First-principles data

r2SCAN+rVV10//rev-vdW-DF2 gives the H-elimination step cyclo[C(C)CCHCHCHCH]* → cyclo[C(C)CCCHCHCH]* + H* on an Ru(10-15) slab (remark: not checked against measurements) a reaction energy for separately adsorbed reactants and products of 0.36 eV.
optB88-vdW//r2SCAN+rVV10 predicts that the reaction O-H* + Mo(MeCp)(CO)2(NO) → O-Mo(CO)2(NO)* + MeCpH (Mo(MeCp)(CO)2(NO) = dicarbonyl(methylcyclopentadienyl)(nitrosyl)molybdenum) at a full inhibitor layer of acetylacetone (enol) (bound by Hacac + OH* → C5H7O2* + H2O; 3.6 per nm²) on OH-terminated amorphous Al2O3 (7.2 OH nm⁻²) (cell footprint 1.11 nm²) (remark: not checked against measurements; a surface atom is drawn up, over an unknown barrier; one patch of a glass that a learned potential made; the slab has a lower form) has an energy of the adsorbed products relative to the separated reactants of 1.52 eV and an E(separated products) − E(separated reactants) of 1.32 eV.